[HSE06] MgLa4Ru (F-43m, no. 216), Fe_Ru center, on 1 of 4 sublattice sites (remark: doubtful: it includes the strain energy of another functional's geometry): energy of substitution = 2.99 eV
[PBEsol+DMFT] TiAgIn (C2/m), (100) surface, 14.3 Å film: max. long-lived d moment (PM state) = 0.843 μB, largest instantaneous d-shell magnetic moment = 1.820 μB, quasi-particle mass in units of the bare band mass = 1.700
[r2SCAN] HfTi4MoSi4 (P4/m, no. 83): cell volume per atom = 15.4 Å³/atom
[HSE06] AgHg2TlS4 (I-42m), Cd substituting for Hg, 1 in 8: computed width of the largest electronic gap close to EF = 0.456 eV, computed HOMO-LUMO gap = 0.456 eV
[LDA] Pd5Zn (P-62m), (10-10) surface, 12.3 Å film: vacuum work function = 4.94 eV
[LDA] Mg3ZnO4 (Pm, no. 6) (remark: doubtful: it includes the strain energy of another functional's geometry): excess enthalpy over a mechanical mixture of R3m ZnO and R3m MgO = -6.381 meV per atom
[PBEsol] Ta4Pt5Zn (P4/mmm, no. 123), (1 0 1) facet, 11.1 Å thick layer: vacuum work function = 4.52 eV
[r2SCAN+D3(BJ)-ATM] W3MoS4Se2Te2 (P3m1, no. 156), Cl_S center (site 4 of 4), on 1 of 16 sublattice sites (remark: doubtful): total spin moment ms of the cell = 0.023 μB, maximum local spin moment = 0.034 μB
[HISS] InGa2AlP4 (P3m1, no. 156): computed minimum direct band gap = 2.208 eV
[PBEsol+DMFT] D03-ordered Fe3Al, Pt_Fe center (next to 4 Al and 4 Fe), x_Pt = 16.7%: max. long-lived d moment (PM state) = 2.421 μB, largest instantaneous d-shell magnetic moment = 2.678 μB
[PET-OMAD-S (machine-learned potential)] ZrTi2NbN4 (P4mm, no. 99), Hf_Ti center (site 1 of 2), on 1 of 8 sublattice sites: energy of substitution = -0.05 eV
[r2SCAN+rVV10] CrRh (P4/mmm, no. 123), (1 1 0) facet, 11.1 Å thick layer: vacuum work function = 4.59 eV
[PBEsol] YbRh2 (Fd-3m, no. 227), Ag_Rh center, on 1 of 16 sublattice sites (remark: doubtful): near-Fermi-level density of states (DOS, window half-width ≈ 0.4 eV) = 4.596 states/eV per atom, total spin moment ms of the cell = 2.279 μB
[HSE12] YInSe3 (P21/m): computed minimum direct band gap = 2.558 eV
[r2SCAN+D3(BJ)] V2CS2 (P-3m1, no. 164), neutral v_C center, supercell size: 35 atoms, reference: pure elements: energy of formation = 1.67 eV
[TM] LaCuAuGe2 (I-4m2), (100) surface, 8.5 Å film: vacuum work function = 3.92 eV